First-principles data

La₃Cu₄Sb₄O₂ in I4/mmm, No. 139 was studied in r²SCAN, where its La-5d N(E_F) per eV per La atom equals 0.12, its La-4f N(E_F) per eV per La atom equals 0.067, its Cu-3d N(E_F) per eV per Cu atom equals 0.12, its Sb-5s N(E_F) per eV per Sb atom equals 0.014, its Sb-5p N(E_F) per eV per Sb atom equals 0.43 and its O-2p N(E_F) per eV per O atom equals 0.023.
ScHfNi2 in Fm-3m was studied in r²SCAN, where its Sc-3d N(E_F) per eV per Sc atom equals 0.53, its Hf-5d N(E_F) per eV per Hf atom equals 0.81 and its Ni-3d N(E_F) per eV per Ni atom equals 0.53.
Ba2Pd2Bi in Immm was studied in r2SCAN+rVV10, where its Ba-5d N(E_F) per eV per Ba atom equals 0.36, its Pd-4d N(E_F) per eV per Pd atom equals 0.29, its Bi-6s N(E_F) per eV per Bi atom equals 0.030 and its Bi-6p N(E_F) per eV per Bi atom equals 0.59.
PtAu2Sn8 in C2/m was studied in r²SCAN, where its Pt-5d N(E_F) per eV per Pt atom equals 0.15, its Au-5d N(E_F) per eV per Au atom equals 0.060, its Sn-5s N(E_F) per eV per Sn atom equals 0.059 and its Sn-5p N(E_F) per eV per Sn atom equals 0.42.
LaCu2Sb2O4Se2 in I4/mmm was studied in r2SCAN+rVV10, where its La-5d N(E_F) per eV per La atom equals 0.016, its La-4f N(E_F) per eV per La atom equals 0.003, its Cu-3d N(E_F) per eV per Cu atom equals 0.36, its Sb-5s N(E_F) per eV per Sb atom equals 0.033, its Sb-5p N(E_F) per eV per Sb atom equals 0.070 and its O-2p N(E_F) per eV per O atom equals 0.015.
ErHg₃ in P6₃/mmc, No. 194 was studied in r²SCAN, where its Er-5d N(E_F) per eV per Er atom equals 0.98 and its Hg-5d N(E_F) per eV per Hg atom equals 0.020.
SrRhSn in P4/nmm, No. 129 was studied in r2SCAN+rVV10, where its Sr-4d N(E_F) per eV per Sr atom equals 0.65, its Rh-4d N(E_F) per eV per Rh atom equals 0.65, its Sn-5s N(E_F) per eV per Sn atom equals 0.018 and its Sn-5p N(E_F) per eV per Sn atom equals 0.48.
Within r²SCAN, SrIrZn₃ in C2/m, No. 12 is found to have a Sr-4d N(E_F) per eV per Sr atom of 0.67, an Ir-5d N(E_F) per eV per Ir atom of 0.48 and a Zn-3d N(E_F) per eV per Zn atom of 0.013.
Ta4MoSe10 in R3m was studied in r2SCAN+rVV10, where its Ta-5d N(E_F) per eV per Ta atom equals 1.03, its Mo-4d N(E_F) per eV per Mo atom equals 0.067 and its Se-4p N(E_F) per eV per Se atom equals 0.12.
Within r²SCAN, Ni₂AgGa in P4/mmm, No. 123 is found to have a Ni-3d N(E_F) per eV per Ni atom of 0.32, an Ag-4d N(E_F) per eV per Ag atom of 0.034, a Ga-4s N(E_F) per eV per Ga atom of 0.085 and a Ga-4p N(E_F) per eV per Ga atom of 0.14.
Within r²SCAN, Zr₅NiSn₃ in P6₃/mcm, No. 193 is found to have a Zr-4d N(E_F) per eV per Zr atom of 1.24, a Ni-3d N(E_F) per eV per Ni atom of 0.77, a Sn-5s N(E_F) per eV per Sn atom of 0.015 and a Sn-5p N(E_F) per eV per Sn atom of 0.16.
Co5Zn in P-62m was studied in r²SCAN, where its Co-3d N(E_F) per eV per Co atom equals 0.60 and its Zn-3d N(E_F) per eV per Zn atom equals 0.022.